Calculated properties

When the etch step (*CH2)SiF(CH3)2 + HF(g) + H2O(g) → *CH3 + H2O(g) + SiF2(CH3)2(g) (HF breaking the last Si-C back bond, with H2O as the proton's relay) on low-cristobalite SiO2(101) carrying 4.9 single silanol (≡Si–OH) sites per nm² (A_cell = 1.63 nm²) is calculated with HSE06-D3(BJ)//r²SCAN+rVV10, the bottom of the slab's unoccupied states relative to vacuum at the end of the step, with any evolved gas removed is -1.32 eV.
We ran harmonic transition-state theory on r²SCAN+rVV10//rev-vdW-DF2 on the reaction Ir(EtCp)(cod)* → Ir(cyclo[C(CHCH3)CHCHCHCH])(cod)* + H* on Ir(211) precovered with 7.7 O per nm² (1.82 nm² cell, cod: 1,5-cyclooctadiene) (remark: the same calculation in rev-vdW-DF2 missed its lab check on clean surfaces' barriers; any barrier to entering the layer is left out; may be too fast, as any rise to the separated fragments isn't counted) and found that its log10 of the probability of reaction per impinging gas molecule at 300 °C, provided the layer does not block it is 0.0.
We ran PBE0-D3(BJ)//ωB97X-D3(BJ) (ωB97X-V for some structures) on the gas-phase proton-transfer reaction WH2(O)Cl2 + H2 → WH3(O)Cl + HCl (remark: the same calculation in ωB97M-V missed its lab check on activation energies) and found that its singlet TS enthalpy relative to isolated reactants (T = 298 K) is 95.5 kJ/mol.
When the band of the bend of GeH bonded to three Ge (2 modes per cell) beside the reacting site before the step SiH4(g) → SiH3* + H* (at two bonded surface atoms (bare Ge and bare Ge)) on Ge(110) covered with hydrogen except at the reacting site (1.4 nm² per periodic cell) is calculated with rev-vdW-DF2 (remark: not checked against measurements), the IR intensity per cell with the field normal to the surface is 1.6 km/mol.
When an isolated 1.08 nm thick (0001) slab of Os (P63/mmc) (5-atomic-layer slab, ordered O adsorption on the top side at a coverage of 7.7 × 10¹⁴ atoms/cm²) is calculated with PBEsol on rescaled r²SCAN geometries, the density of states at the Fermi energy per conductor atom is 0.758 states/(eV atom).
We ran HSE on an interfacial Si dangling bond with two Si and one O neighbours at SiO2 on Si0.75Ge0.25(001) coherently strained to Si (0.7 Å into the Si0.75Ge0.25 from interface 2, total charge +1, reaction: Si-H → bare Si + H on a nearby anion) (remark: one path at one site in one model; this method missed its lab check) and found that its ETS − EFS is 0.03 eV.
When the etch step (*N)2(*NH)SiH + HCl(g) → (*N)2(*NH)SiCl + H2(g) (HCl replacing H) on Si-H/NH-terminated β-Si3N4(0001) at 6.0 and 6.0 nm⁻² respectively (A_cell = 1.50 nm²) is calculated with r²SCAN+rVV10, the zero-point vibrational energy (ZPVE) correction to the barrier height from the adsorbed state is -0.01 eV, the ΔZPE (separated reactants → TS) is 0.03 eV, the zero-point energy term in the adsorption energy of the pre-reaction complex is 0.05 eV and the zero-point vibrational energy (ZPVE) correction to the reaction energy, with reactants and products at infinite separation is -0.11 eV.
We ran r²SCAN molecular dynamics on the Si primary knock-on atom (PKA) in SiC (P63mc) (4H, one of the inequivalent sites, 4 bonds to C, 192-atom cell, T = 0 K, recoil ~3° off [0001], 3° off the vector to a bonded neighbor, impact parameter b = 0.1 Å for C lying 1.9 Å ahead) and found that its maximum kinetic energy of any atom other than the PKA at a recoil energy of 35.7 eV is 21.2 eV, its maximum kinetic energy of any atom other than the PKA at a recoil energy of 42.8 eV is 26.4 eV, its maximum kinetic energy of any atom other than the PKA at a recoil energy of 51.4 eV is 32.8 eV, its maximum kinetic energy of any atom other than the PKA at a recoil energy of 56.3 eV is 36.5 eV, its maximum kinetic energy of any atom other than the PKA at a recoil energy of 61.6 eV is 40.5 eV and its maximum kinetic energy of any atom other than the PKA at a recoil energy of 67.5 eV is 45.0 eV.
When an ordered monolayer of the carboxylic acid C7H6O2 (R-COOH → RCOO* + H*, R = phenyl, H* on a surface anion) on bare tetragonal SrTiO3(001), SrO-ended (3.3 × 10¹⁴ molecules/cm², 1 per cell) is calculated with r²SCAN+rVV10 on rev-vdW-DF2 geometries (remark: this kind of calculation missed its lab check; such changes were mostly too negative), the vacuum level shift ΔE_vac on coating, excluding band bending is 1.47 eV.
We ran PBEsol ΔSCF on HSE06 geometries on an added F atom (bonded to 1 Si at 1.61 Å; 0.4 Å into the amorphous InGaZnO4 from the interface) at an O vacancy with added H and F (charge +2; 0.3 Å into the amorphous InGaZnO4 from the interface) in a stack of amorphous InGaZnO4 capped with amorphous SiO2 (remark: atoms' shifts narrowly missed their lab check; one small model of the interface; includes a wider rearrangement of the stack) and found that its F 1s core level to amorphous InGaZnO4 VBM energy separation (calibrated to one measured peak) is 685.31 eV.
We ran r²SCAN with a full core hole on an O atom (neighbours Ga at 1.84 Å (which has 4 O), Zn at 2.04 Å (3 O), Zn at 2.06 Å (4 O), Zn at 2.10 Å (5 O); 2.65 Å from the defect) at an O vacancy (charge 0; the missing O was bonded to 1 Ga and 2 Zn; nearest metals Ga at 1.5 Å, Zn at 1.6 Å, Zn at 2.5 Å, Ga at 3.2 Å and Ga at 3.5 Å) in amorphous Ga-Zn-O with Ga:Zn = 5:1 (broadening of 1 eV, energy axis shifted so the ZnO peak matches experiment) (remark: such values missed their lab check; a learned potential made the glass) and found that its leading-edge position of the O K-edge XAS at σ_abs = 0.25 Mb is 532.22 eV, its O K-edge XAS centroid (528–548 eV) is 538.48 eV, its O K-edge XANES peak energy (peak 1 of 5) is 533.7 eV, its energy of the 2nd of 5 peaks in the O K-edge XANES is 535.3 eV, its O K-edge absorption peak energy (3rd of 5 peaks) is 538.1 eV and its energy position of peak 4 of 5 in the O K-edge X-ray absorption near-edge structure is 541.3 eV.
We ran optB88-vdW//rev-vdW-DF2 on the reaction Ni(acac)* + H* → Ni* + Hacac* on Ni/Si-terminated NiSi(010) (axes b < a < c) (Hacac: acetylacetone (enol), acac: acetylacetonate) (remark: the same calculation in rev-vdW-DF2 missed its lab check; the saddle is only one stage's, and another may be higher; DFT didn't follow the whole path) and found that its E_act vs. separately adsorbed reactants is 1.30 eV.
We ran HSE06 ΔSCF on r²SCAN+rVV10 geometries on an O atom (bonded to 2 O, and to Zr of the surface) of intact adsorbed O3 on pristine (-111) facet of m-ZrO2 (adsorption density 0.75 nm⁻²) (remark: its lab check passed, but had no case like this; less sure, as electrons probably drifted into a level that the hole pulls down) and found that its O 1s core-level binding energy (CLBE, from the surface's pre-adsorption vacuum level, aligned to one measured peak) is 540.21 eV and its ΔBE(O 1s) vs. the substrate peak is 5.03 eV.
We ran harmonic transition-state theory on RPBE//rev-vdW-DF2 on the reaction CH2OH* → HCHO* + H* on Al/Ru-terminated RuAl(110) and found that its lg(k_fwd/s⁻¹) at 200 °C is 8.6, its lg(k_fwd/s⁻¹) at 300 °C is 9.5, its lg(k_fwd/s⁻¹) at 400 °C is 10.1 and its log10 of the site-normalized backward rate constant in s⁻¹ at unit coverages, 300 °C is 1.5.
When wurtzite AlN with Mg and Hf substituting for 25% and 25% of all cations, respectively, and occupying entire [0001] cation columns (σ = 0, Al24Mg12Hf12N48 supercell) is calculated with HSE, the static dielectric constant in the c-plane, strain-clamped is 8.90 and the ε33^S (static) is 16.49.
We ran ωB97M-V//ωB97X-D3(BJ) on the gas-phase proton-transfer reaction RhF6 + CH3OH → Rh(CH3O)F5 + HF (remark: this method missed its lab check on transition metals' reaction enthalpies; spin-contaminated; a ground state's spin is unsure) and found that its heat of reaction ΔH at 298 K is -141.9 kJ/mol, its reaction Gibbs free energy (T = 100 °C, p = 1 bar) is -144.0 kJ/mol, its reaction Gibbs free energy (T = 200 °C, p = 1 bar) is -144.7 kJ/mol, its reaction Gibbs free energy (T = 300 °C, p = 1 bar) is -145.8 kJ/mol and its reaction Gibbs free energy (T = 400 °C, p = 1 bar) is -146.9 kJ/mol.
We ran HSE06 on r²SCAN geometries on Tl dopant at an Si lattice site, 1/2⟨110⟩{001} Lomer edge dislocation, in Si (Fd-3m) (Burgers vector 1/2⟨110⟩, line along ⟨110⟩, glide plane (001), core structure: 5/7 ring, one defect per 15.4 Å of line) (remark: the same calculation in r2SCAN missed its lab check; the crystal between the cell's cores is strongly sheared) and found that its segregation energy to the dislocation with EF at VBM + 0.23 eV, sign chosen so that positive means attraction is 1.58 eV and its segregation energy to the dislocation with EF at VBM + 0.93 eV, sign chosen so that positive means attraction is 1.58 eV.
We ran rev-vdW-DF2 on the reaction chd* → cyclo[CH2CHCHCHCHCH]* + H* on Rh(111) precovered with 1.9 (MeCp) per nm² (1.57 nm² cell, chd: 1,3-cyclohexadiene) (remark: this method missed its lab check on clean surfaces' barriers; the saddle is mainly another motion than the bond's breaking; the clean surface's cell may differ in width; the clean surface's value is doubtful) and found that its coverage-induced shift of the transition-state energy from its clean-surface value, both relative to the gas phase is 0.33 eV.
When the etch step (*Ge)(*GeCl)(*Si)SiCl + H(g) → Si-H-Ge, with the radical bridging the two atoms whose bond has parted (H• breaking the Si-Ge back bond, from the Si side) on Si0.5Ge0.5(100) 2×1 with a single Cl bonded to each dimer atom (1.22 nm² slab cell) is calculated with HSE06-D3(BJ)//r²SCAN+rVV10 (remark: not checked against measurements; one random arrangement of the alloy; the product isn't quite the equation's), the reaction energy relative to the separated reactants, at the most favorable site found is -0.86 eV.
We ran rev-vdW-DF2 on *CNH → *CN + *H over Pt(111) (remark: not checked against measurements) and found that its reaction energy with each species adsorbed separately is 0.56 eV.
We ran RPBE on the fcc Cu Σ13 (431)[-111] symmetric tilt grain boundary containing P (area per solute atom of 0.98 nm²) (remark: only its sign in r2SCAN was checked against measurements) and found that its Rice-Wang change in work of separation per solute atom, solute at its most stable site on either fracture surface (negative if embrittling) is -0.54 eV.
When Al on La's site next to Zr on La's site in hexagonal La2O3 (P-3m1) (charge -1, C1 symmetry) is calculated with PBEsol at r²SCAN's lattice, the interatomic distance d_Al–O from the defect Al, averaged over 4 adjacent O atoms is 1.805 angstrom.
We ran RPBE ΔSCF on r²SCAN+rVV10 geometries on an I atom (bonded to 4 Ta of the surface; one of 2 alike) of reacted SiH2I2 (split into SiH (on Ta), H (on Ta) and 2 × I (on Ta)) on Ta(110) (clean surface) (adsorption density 0.81 nm⁻²) (remark: its lab check passed, but had no case like this; other products may be lower) and found that its BE(I 3d5/2) relative to the Fermi edge with single-line experimental calibration is 620.46 eV.
We ran LAK with a full core hole on r²SCAN geometries on an O atom (neighbours Ga at 1.82 Å (which has 4 O), Zn at 1.95 Å (4 O), Ga at 1.98 Å (5 O)) in a-InGaZnO (In:Ga:Zn = 3:2:1) (undefected host, quenched structure no. 6, broadening width 1 eV, energies corrected to reproduce the experimental peak in ZnO) (remark: such values missed their lab check; a learned potential made the glass) and found that its leading-edge position of the O K-edge XAS at σ_abs = 0.25 Mb is 532.27 eV, its O K-edge XAS centroid (528–548 eV) is 538.50 eV, its O K-edge XANES peak energy (peak 1 of 3) is 535.4 eV, its energy of the 2nd of 3 peaks in the O K-edge XANES is 540.4 eV and its O K-edge absorption peak energy (3rd of 3 peaks) is 546.2 eV.
We ran rev-vdW-DF2 on an ordered monolayer of the thiol C6H6S (R-SH → RS* + H*, R = phenyl, H* on a surface anion) on bare β-Ga2O3(010) (4.37 molecules per nm², 3 per cell) (remark: this kind of calculation missed its lab check; such changes were mostly too negative) and found that its vacuum level shift ΔE_vac on coating, excluding band bending is -1.26 eV.
We ran rev-vdW-DF2//r²SCAN+rVV10 on the reaction Ga(CH3)3(g) → Ga(CH3)2* + CH3* (dissociative adsorption; Ga(CH3)2 goes to the N rest atom and CH3 to the In adatom) at an adatom and the nearest rest atom (bare In and bare N) on In-adatom-stabilized clean InN(000-1)-(2×2) surface (in-plane supercell area 1.30 nm²) (remark: r2SCAN+rVV10 missed its lab check on barriers) and found that its activation energy from the adsorbed state is 0.01 eV, its ΔE‡ measured from the infinitely separated reactants is -1.80 eV and its energy barrier of the reverse step is 1.04 eV.
When an O atom (bonded to 2 Ga and 1 Zn; 3.06 Å from the defect) at an O vacancy (charge 0; the missing O was bonded to 1 Ga and 3 Zn; nearest metals Zn at 1.5 Å, Ga at 1.7 Å, Zn at 2.2 Å, Zn at 2.2 Å and Zn at 3.3 Å) in amorphous Ga-Zn-O with Ga:Zn = 1:2 is calculated with LAK on r²SCAN geometries (remark: such values missed their lab check; a learned potential made the glass), the ¹⁷O C_Q is 3.60 MHz.
We ran r²SCAN on Pd_i migration in BN (F-43m) (path: the lowest for long-range travel, charge 0) (remark: a rival form or path lies close; not checked against measurements) and found that its Em(ΔV/V0 = -1.5%, hydrostatic strain) is 2.300 eV, its Em(ΔV/V0 = +1.5%, hydrostatic strain) is 2.348 eV, its activation energy for migration in the most favorable orientation, (001) biaxial strain of -2% is 2.806 eV, its activation energy for migration in the most favorable orientation, (001) biaxial strain of +2% is 2.536 eV, its activation energy for migration in the most favorable orientation, uniaxially stressed along [110] to -1% strain is 2.435 eV and its activation energy for migration in the most favorable orientation, uniaxially stressed along [110] to +1% strain is 2.427 eV.
We ran PBEsol on HSE06 geometries on Ag on In's site in bixbyite In2O3 (Ia-3) (charge -1, spin 1/2, on the In site with 6 O at a mean 2.19 Å, about C2 symmetry, nucleus: Ag with 6 O at 2.12 to 2.52 Å, part of the defect and with the most spin) and found that its Voronoi spin population of the atom is 0.430 electrons.
We ran r²SCAN+rVV10 with HSE06 band edges on vanadium (V, which isn't a vacancy) on Zn's site in ZnTe (F-43m) (remark: spin-orbit coupling matters here, and is left out; less sure for a partly filled d or f shell; this method missed its lab check) and found that its E(0/1+) - E_VBM is 0.81 eV, its E_CBM - E(0/1+) is 1.51 eV, its E(1-/0) - E_VBM is 2.13 eV and its E_CBM - E(1-/0) is 0.19 eV.
We ran r²SCAN + harmonic transition-state theory on a regular Si-Si bond near the interface of SiO2 on Si(001) (model 2) (1.9 Å into the Si from interface 1, total charge +1, reaction: Si-H-Si → Si-Si + H on a nearby anion) (remark: one path at one site in one model; only H's modes are counted; no tunnelling; not checked against measurements) and found that its H/D KIE for the forward step at 125 °C is 1.9 and its H/D KIE for the forward step at 400 °C is 1.6.
When a 5-atom Sn cluster on the clean TiSi2 (C54) (001) surface (before reaction with the surface) is calculated with RPBE (remark: the same calculation in r2SCAN+rVV10 missed its lab check; rests on an intact structure that is metastable against reacting with the surface; the thin slab distorts; the surface is metastable, as it has a lower form), the energy of the heaped or upright form relative to the flat-lying form is 1.06 eV.